Calculated properties

Cd3 S1 Se2 (P-3m1, no. 164), at 3 GPa
functional: LDA
remark: doubtful
density of states within about 0.2 eV of the Fermi level: 0.179 states/eV per atom

Co2 P1 (Fm-3m, no. 225), +2.25% biaxial strain in the (001) plane, other dimensions held
functional: GGA-PBE
remark: doubtful
density of states within about 0.2 eV of the Fermi level: 0.552 states/eV per atom

As2 Cu1 Ni1 Sr1 (I-4m2, no. 119), +2.25% biaxial strain in the (110) plane, other dimensions held
functional: GGA-PBEsol
density of states within about 0.2 eV of the Fermi level: 0.432 states/eV per atom
energy relative to the unstrained cell: 8.278 meV/atom
mean in-plane stress, positive in tension: 3.245 GPa

Au1 Hg3 (Pm-3m, no. 221)
functional: PBE+D3(BJ)
density of states within about 0.2 eV of the Fermi level: 0.416 states/eV per atom